Calculated properties

According to r2SCAN, Fe4NiP (P4/mcc) has a net magnetic moment μ of 1.9 Bohr magnetons per atom.
At the r2SCAN level, tetragonal Ni2MgGd2 (P4/mbm, no. 127) shows an average volume per atom of 20 Å3/atom.